When monoclinic ordered In0.4Ga0.6P0.8As0.2 [Cm] (+2% uniaxial strain along [100], other dimensions held) is calculated with DFT-PBEsol, the strain-induced change in total energy is 3.748 meV per atom and the axial stress under uniaxial loading (tensile positive) is 2.735 GPa.
When trigonal ordered Mg0.125Hg0.875S0.5Se0.5 [P3m1] (-1.2% biaxial strain in the (11-20) plane) is calculated with PET-OMat-S (machine-learned potential), the strain-induced change in total energy is 1.680 meV per atom and the average in-plane stress (tensile positive) is -0.787 GPa.
When orthorhombic ordered Sr0.5Ca0.5MgAg2 [Pmm2] (+1.2% biaxial strain in the (010) plane) is calculated with PET-MAD-S 1.6 (machine-learned potential), the strain-induced change in total energy is 1.323 meV per atom and the average in-plane stress (tensile positive) is 0.731 GPa.
When alpha-lithium nitride (+2% biaxial strain in the (0001) plane, other dimensions held) is calculated with r2SCAN+D4, the strain-induced change in total energy is 4.257 meV per atom and the average in-plane stress (tensile positive) is 3.000 GPa.
We ran MACE-MPA-0 (machine-learned potential) on orthorhombic B4CrW3 [Imm2] (+1.5% uniaxial strain along [100], other dimensions held) and found that its strain-induced change in total energy is 3.917 meV per atom and its axial stress under uniaxial loading (tensile positive) is 8.256 GPa.
When La2FeRhGe4 [Amm2] (+1.5% biaxial strain in the (010) plane, other dimensions held) is calculated with DFT (r2SCAN), the strain-induced change in total energy is 5.821 meV per atom and the average in-plane stress (tensile positive) is 3.236 GPa.
When CuHg2AlSe4 [Cm] (-1% uniaxial strain along [001]) is calculated with PET-MAD-S 1.6 (machine-learned potential), the strain-induced change in total energy is 0.331 meV per atom and the axial stress under uniaxial loading (tensile positive) is -0.434 GPa.
When tetragonal CoIn3 [P4_2/mnm] (-1.6% biaxial strain in the (100) plane) is calculated with PET-MAD-S 1.6 (machine-learned potential), the strain-induced change in total energy is 4.303 meV per atom and the average in-plane stress (tensile positive) is -2.176 GPa.
We ran DFT (r2SCAN) on RbSc5Te8 [C2/m] (+1% uniaxial strain along [100]) and found that its strain-induced change in total energy is 0.418 meV per atom and its axial stress under uniaxial loading (tensile positive) is 0.455 GPa.
We ran DFT (r2SCAN) on Na2AgTl3S6 [C2/m] (+2.25% biaxial strain in the (001) plane, other dimensions held) and found that its strain-induced change in total energy is 8.192 meV per atom and its average in-plane stress (tensile positive) is 2.537 GPa.
We ran PET-OMat-S (machine-learned potential) on LaPtGa2 [Cmmm] (-1.5% biaxial strain in the (010) plane) and found that its strain-induced change in total energy is 4.476 meV per atom and its average in-plane stress (tensile positive) is -2.225 GPa.
We ran DFT (r2SCAN) on Cd3STe2 [Imm2] (-3% biaxial strain in the (001) plane) and found that its strain-induced change in total energy is 8.480 meV per atom and its average in-plane stress (tensile positive) is -1.387 GPa.
When rhombohedral ordered Mg0.4Cd0.6Se0.6Te0.4 [R3m] (-4.5% biaxial strain in the (10-10) plane, other dimensions held) is calculated with PET-MAD-S 1.6+D3(BJ) (machine-learned potential), the strain-induced change in total energy is 41.53 meV per atom and the average in-plane stress (tensile positive) is -5.409 GPa.
We ran DFT (r2SCAN) on monoclinic Au6PdTi [C2/m] (+2% uniaxial strain along [100], other dimensions held) (remark: doubtful) and found that its strain-induced change in total energy is 4.141 meV per atom.
When rhombohedral ordered In0.75Ga0.25Te0.5Se0.5 [R3m] (+2.4% biaxial strain in the (0001) plane, other dimensions held) is calculated with r2SCAN+D3(BJ), the strain-induced change in total energy is 8.841 meV per atom and the average in-plane stress (tensile positive) is 1.834 GPa.
We ran EAM (force field) on orthorhombic Au4Ti [Pnma] (+0.75% biaxial strain in the (001) plane) and found that its strain-induced change in total energy is 0.935 meV per atom and its average in-plane stress (tensile positive) is 1.141 GPa.
When cubic GaRhV6 [Pm-3] (-2.25% biaxial strain in the (110) plane, other dimensions held) is calculated with PET-OMAD-S (machine-learned potential), the strain-induced change in total energy is 18.59 meV per atom and the average in-plane stress (tensile positive) is -10.64 GPa.
When monoclinic B4NiPd7 [Cm] (-2.4% uniaxial strain along [001], other dimensions held) is calculated with PET-MAD-S 1.6 (machine-learned potential), the strain-induced change in total energy is 6.814 meV per atom and the axial stress under uniaxial loading (tensile positive) is -7.685 GPa.
We ran DFT-PBEsol on monoclinic Mg4NiPtS8 [C2/m] (-0.8% uniaxial strain along [100]) and found that its strain-induced change in total energy is 0.281 meV per atom and its axial stress under uniaxial loading (tensile positive) is -0.556 GPa.
We ran DFT (LDA) on K3AsP2 [C2/c] (+0.8% uniaxial strain along [100]) and found that its strain-induced change in total energy is -0.090 meV per atom and its axial stress under uniaxial loading (tensile positive) is -0.022 GPa.
When monoclinic ordered Sc2MnFeSi1.5Ge0.5 [Pm] (+1.5% biaxial strain in the (010) plane) is calculated with MACE-MPA-0 (machine-learned potential) (remark: doubtful: it relaxed to a cell whose proportions differ from the given one's by over 8%), the strain-induced change in total energy is 1.935 meV per atom and the average in-plane stress (tensile positive) is 1.264 GPa.
We ran SCAN+rVV10 on tetragonal AuC2Na [P4/mmm] (+2% biaxial strain in the (001) plane) and found that its strain-induced change in total energy is 3.124 meV per atom and its average in-plane stress (tensile positive) is 1.293 GPa.
When tetragonal ordered LuSe0.8S0.2 [I4/mmm] (-3% biaxial strain in the (001) plane) is calculated with DFT-PBEsol (remark: doubtful), the strain-induced change in total energy is 25.66 meV per atom.
When orthorhombic AsGa5N2P2 [Imm2] (-2% uniaxial strain along [010]) is calculated with DFT (r2SCAN), the strain-induced change in total energy is 3.868 meV per atom and the axial stress under uniaxial loading (tensile positive) is -3.706 GPa.
We ran DFT (r2SCAN) on tetragonal LaOSe2Te [P4/nmm] (+2.25% biaxial strain in the (001) plane, other dimensions held) (remark: doubtful) and found that its strain-induced change in total energy is 13.25 meV per atom.
We ran PET-OMat-S (machine-learned potential) on tetragonal AlAs3Ga2 [I-4m2] (-2.4% biaxial strain in the (001) plane) and found that its strain-induced change in total energy is 9.145 meV per atom and its average in-plane stress (tensile positive) is -2.666 GPa.
We ran DFT-PBEsol on rhombohedral In6IrO12 [R-3] (+0.5% uniaxial strain along [0001]) and found that its strain-induced change in total energy is 0.140 meV per atom and its axial stress under uniaxial loading (tensile positive) is 0.874 GPa.
We ran DFT (r2SCAN) on cinnabar-type cadmium telluride (+4.5% shear strain between [11-20] and [1-100]) and found that its strain-induced change in total energy is 3.632 meV per atom and its shear stress component is 0.818 GPa.
We ran PET-MAD-S 1.6+D3(BJ) (machine-learned potential) on rhombohedral At3P [R-3] (+1.5% biaxial strain in the (0001) plane, other dimensions held) (remark: doubtful: it relaxed to a cell whose proportions differ from the given one's by over 8%) and found that its strain-induced change in total energy is 1.368 meV per atom and its average in-plane stress (tensile positive) is 0.314 GPa.
When tetragonal Fe5NiPd3Pt [P4mm] (-1.5% biaxial strain in the (100) plane) is calculated with DFT-PBEsol (remark: doubtful), the strain-induced change in total energy is 8.058 meV per atom.
When spinel titanium(IV) sulfide (+2% biaxial strain in the (110) plane) is calculated with DFT-PBEsol, the strain-induced change in total energy is 4.564 meV per atom and the average in-plane stress (tensile positive) is 2.144 GPa.
We ran PET-OMAD-S (machine-learned potential) on B27 titanium monosilicide (+4.5% shear strain between [010] and [001]) and found that its strain-induced change in total energy is 7.970 meV per atom and its shear stress component is 3.926 GPa.